Computed values

* polar o-ZrO2 with 6.25% of the cations replaced by Nd and 1.56% of the O sites left vacant as compensation, coherent with the (001) plane of the polar phase at 0% biaxial strain, in its own most stable orientation, one SQS supercell (Zr30Nd2O63): r²SCAN+rVV10 average Bader charge of Nd 2.20 e, average Bader charge of Zr 2.69 e, average Bader charge of O -1.35 e